First-principles data

Q: What does HSE06 on r2SCAN geometries give for a Zn atom (neighbours O at 1.90, 2.02, 2.03, 2.15 and 2.35 Å; nearest metal Zn at 2.72 Å; 3.85 Å from the defect) at interstitial H (charge 0; as H on metal; nearest metals Zn at 1.7 Å, Ga at 2.2 Å, Zn at 2.8 Å, Ga at 2.8 Å and Ga at 3.0 Å) in amorphous InGaZnO4 (remark: a learned potential made the glass; the isotropic part lacks core polarization; this form is never the stable one in HSE06)?
A: The A_iso(⁶⁷Zn) is -5.6 MHz, the ⁶⁷Zn hyperfine coupling Axx (smallest-magnitude principal value) is -5.0 MHz, the ⁶⁷Zn HFC tensor principal value of intermediate magnitude is -5.5 MHz and the zinc-67 principal hyperfine parameter A of largest magnitude is -6.2 MHz.

Q: What does LAK on r2SCAN geometries give for an O atom (neighbours Zn at 1.96 Å (which has 3 O), Zn at 1.99 Å (4 O), Zn at 2.03 Å (4 O), Zn at 2.28 Å (5 O); 6.05 Å from the defect) at an O vacancy holding one H (charge 0; as H on metal; the missing O was bonded to 1 In and 2 Zn; nearest metals Zn at 1.8 Å, In at 2.2 Å, Zn at 2.5 Å, Zn at 2.8 Å and Zn at 3.0 Å) in a-InGaZnO (In:Ga:Zn = 1:3:6) (remark: not checked against measurements; a learned potential made the glass; it may ionize in a larger cell; this form is never the stable one in HSE06)?
A: The Fermi contact coupling A_iso of ¹⁷O is -45.3 MHz, the smallest-magnitude ¹⁷O A-tensor principal component is -39.0 MHz, the ¹⁷O hyperfine tensor eigenvalue of second-largest magnitude is -39.2 MHz and the principal ¹⁷O HFCC (largest in magnitude) is -57.6 MHz.

Task: estimate the HSE06-D3(BJ)//r2SCAN+rVV10 result for the reaction La(hfac)2* + Cl* + Hhfac(g) → La(hfac)3* + HCl(g) at a top La atom (originally bonded to 8 Cl) on LaCl₃ (101̄0) (surface area of 1.96 nm² per cell) (remark: not checked against measurements; a state may be metastable).
Answer: ligand-uptake reaction energy 0.34 eV

Q: What does RPBE + Boltzmann transport give for ordered Mg₀.₅Zn₀.₅Ag (No. 225) (remark: the same calculation in r2SCAN missed its lab check)?
A: The electron mean free path at 295 K, ρλ/ρph is 16.1 nm and the current-weighted electron mean free path at 295 K is 16.8 nm.

Task: estimate the HSE06-D3(BJ)//r2SCAN+rVV10 with a ωB97M-V cluster correction result for the etch step (*Si)Si(OH)3 + H2O(g) → *SiH + Si(OH)4(g) (H2O breaking the last Si-Si back bond; once the site has reacted with 2 H2O) on Si0.5Ge0.5(100)-(2×1), with one H on each dimer atom (at the Si that starts bonded to O at 1.63, O at 1.64, O at 1.65 and Si at 2.36 Å, whose 2.36 Å bond breaks, 1.22 nm² cell) (remark: r2SCAN+rVV10 missed its lab check on barriers; may include the relief of strain in an etched pit; one random arrangement of the alloy).
Answer: reverse activation energy relative to the adsorbed products 2.68 eV

Task: estimate the CCSD(T)//ωB97X-D3(BJ) result for gaseous IrF2Cl (name: chlorodifluoroiridium) (remark: not checked against measurements).
Answer: vertical ionization potential 10.52 eV and vertical electron affinity (VEA) 2.81 eV

Task: estimate the DD-PBE0 on HSE06 geometries result for the point defect Nᵢ in ordered Hf₀.₅Zr₀.₅O₂ (No. 7) (polar orthorhombic phase, Hf and Zr in alternate (001) planes, charge 0, spin 1/2, about C1 symmetry, nucleus: O with 1 N at 1.34 Å, 2 Zr at 2.10 to 2.16 Å and 1 Hf at 2.74 Å, 1.34 Å from the atom with the most spin).
Answer: isotropic ¹⁷O HFCC -17.1 MHz, ¹⁷O dipolar hyperfine coupling T (A∥ = a_iso + 2T) -34.0 MHz, ¹⁷O quadrupolar coupling constant CQ -9.60 MHz and spin density integrated over the atom's Voronoi cell 0.188 electrons

Q: What does transition-state theory on r2SCAN+rVV10 give for the reaction O-H* + AsH3 → O-AsH2* + H2 on methylated a-SiO₂ (SiOCH model) with 2.8 Si-CH₃ and 1.4 OH per nm² (1.45 nm² periodic slab, gas held at 10 Pa) (remark: not checked against measurements; one patch of a glass that a learned potential made; the slab may have a lower form)?
A: The lg(A/s⁻¹), desorption of the gaseous product, T = 250 °C is 12.2 and the log10 of the rate coefficient for desorption of the gaseous product in s⁻¹ at 250 °C is 12.6.

Q: What does LAK on r2SCAN geometries give for a Zn atom (neighbours O at 1.89, 2.11, 2.15 and 2.15 Å; H at 1.85 Å; nearest metal Ga at 2.89 Å; 1.85 Å from the defect) at an O vacancy holding two H (charge +2; as one H on metal and a hydroxyl; the missing O was bonded to 2 In and 2 Zn; nearest metals Zn at 1.9 Å, In at 2.2 Å, In at 2.2 Å, Zn at 2.6 Å and Zn at 3.5 Å) in a-InGaZnO (In:Ga:Zn = 2:1:1) (remark: such values missed their lab check; a learned potential made the glass; the sign means little, as η is near 1)?
A: The ⁶⁷Zn NMR quadrupolar coupling parameter C_Q is 24.9 MHz and the electric field gradient asymmetry parameter is 0.96.

Q: What does r2SCAN+rVV10 give for the reaction Si-N + NH3 → Si-NH2 + H-N of one molecule with one Si-N bond in Si₃N₄ with an amorphous structure (at the saddle point for one 1.8 Å bond chosen for a low-lying saddle, Si under attack bound to 4 N, departing N bound to 3 Si at 114° and 115° from the bond) (remark: a learned potential made the glass; other bonds change too; the attacked bond doesn't fully break)?
A: The net Bader charge of the silicon atom under attack is 3.06 e, the net atomic charge of the leaving N from Bader analysis is -2.12 e, the atoms-in-molecules (AIM) net charge of the molecule's nitrogen is -1.54 e and the QTAIM charge of the transferred H atom is 0.50 e.

Task: estimate the HSE06 on r2SCAN geometries result for an O atom (neighbours Zn at 1.95 Å (which has 4 O), Zn at 1.98 Å (4 O), Zn at 2.03 Å (4 O), Zn at 2.06 Å (4 O); H at 2.18 Å; 2.18 Å from the defect) at interstitial H (charge 0; as H on metal; nearest metals Zn at 1.7 Å, Zn at 1.7 Å, Zn at 2.6 Å, Zn at 2.8 Å and Zn at 2.9 Å) in amorphous In-Zn-O with In:Zn = 1:5 (remark: a learned potential made the glass; this form is never the stable one in HSE06).
Answer: integrated s spin density within the atom's PAW sphere 0.006 electrons and np↑ − np↓ within the atomic PAW sphere 0.118 electrons

Q: What does HSE06 give for polar orthorhombic (Pca21) Hf₀.₅Zr₀.₅O₂ with Ga on 6.25% of the cation sites and compensating vacancies on 1.56% of the O sites (relaxed lattice parameters and positions (zero stress), one Hf₁₅Zr₁₅Ga₂O₆₃ SQS, no configurational averaging) (remark: not checked against measurements)?
A: The calculated band gap Eg (counting any defect levels) is 5.19 eV.